Calculated properties

formula & case & theory & remark & energy barrier from the adsorbed reactants to the transition state [eV] & transition-state energy relative to the separated reactants [eV] & activation energy of the reverse reaction starting from the adsorbed products [eV] \\
\hline
F-terminated α-cristobalite SiO$_{2}$(101) (4.9 F nm⁻²) & etch step (*O)SiF3 + COF2(g) → *OCOF + SiF4(g) (COF2 breaking the last Si-O back bond; once the site has reacted with 2 HF), 1.63 nm² surface cell & r2SCAN+rVV10 & this method missed its lab check on barriers & 1.98 & 1.55 & 1.97 \\